Simulation summary

We ran r²SCAN+rVV10 with HSE06 band edges on Si on B's site in Bi3B5O12 (Pnma) (site 4c at 0.2 0.25 0.99) and found that its unpaired electrons (charge +1) is 0.00, its unpaired electrons (charge 0) is 1 and its unpaired electrons (charge -1) is 0.00.
When the Si_C defect in 3C-SiC is calculated with r²SCAN with HSE06 band edges, the unpaired electrons (charge +1) is 1 and the unpaired electrons (charge 0) is 0.00.
We ran r²SCAN with HSE06 band edges on the S_F defect in PdF4 (Fdd2) (16b position, fractional coordinates 0.11, 0.09, 0.78) (remark: further charges may be stable) and found that its unpaired electrons (charge +1) is 2 and its unpaired electrons (charge 0) is 1.
We ran r²SCAN with HSE06 band edges on the Mg_Al defect in CaTi2O4-type MgAl2O4 (remark: further charges may be stable) and found that its unpaired electrons (charge 0) is 1 and its unpaired electrons (charge -1) is 0.00.
We ran r²SCAN with HSE06 band edges on a vanadium substitutional on aluminum in BaAl(BO3)F2 (P-62c) and found that its unpaired electrons (charge +2) is 0.00, its unpaired electrons (charge +1) is 1, its unpaired electrons (charge 0) is 2, its unpaired electrons (charge -1) is 3 and its unpaired electrons (charge -2) is 4.
When the S_Ga defect in GaPSeS3 (P1) is calculated with r²SCAN with HSE06 band edges, the unpaired electrons (charge +2) is 1, the unpaired electrons (charge +1) is 0.00, the unpaired electrons (charge 0) is 1 and the unpaired electrons (charge -1) is 0.00.
We ran r²SCAN with HSE06 band edges on the B_Si defect in Ba2AgSi3 (Fddd) (frac. coords [0.12, 0.47, 0.12], Wyckoff symbol 16f) (remark: further charges may be stable) and found that its unpaired electrons (charge 0) is 1.
We ran r²SCAN with HSE06 band edges on Al vacancy in Al4SiC4 (P63mc) (site 2b at 1/3 2/3 0.3) (remark: further charges may be stable) and found that its unpaired electrons (charge -2) is 1 and its unpaired electrons (charge -3) is 0.00.
We ran r²SCAN with HSE06 band edges on the Mn_Sc defect in CaSc2TiO6 (R3) (position 3a, x/a = 0, y/b = 0, z/c = 0.22) (remark: further charges may be stable) and found that its unpaired electrons (charge +2) is 2, its unpaired electrons (charge +1) is 3, its unpaired electrons (charge 0) is 4 and its unpaired electrons (charge -1) is 5.
When the Sb_Ge defect in Cu2ZnGeTe3S (Cm) is calculated with r²SCAN+rVV10 with HSE06 band edges (remark: further charges may be stable), the unpaired electrons (charge +1) is 0.00 and the unpaired electrons (charge 0) is 1.
We ran r²SCAN with HSE06 band edges on the Li_Mg defect in dolomite CaMg(CO3)2 (remark: further charges may be stable) and found that its unpaired electrons (charge 0) is 1 and its unpaired electrons (charge -1) is 0.00.
When the Sn_In defect in Ca3In2As4 (Pnnm) is calculated with r²SCAN+rVV10 with HSE06 band edges, the unpaired electrons (charge +1) is 0.00 and the unpaired electrons (charge 0) is 1.